| Compound | Case | Functional | Remark | C_Q (e²qQ/h) of ¹¹⁵In [MHz] |
|---|---|---|---|---|
| amorphous InGaZnO4 (a-InGaZnO4) | In atom (bonded to 6 O at 2.17 to 2.25 Å), pristine structure from quench run 4 | LAK on r2SCAN geometries | such values missed their lab check, which had only other elements; a learned potential made the glass | 150 |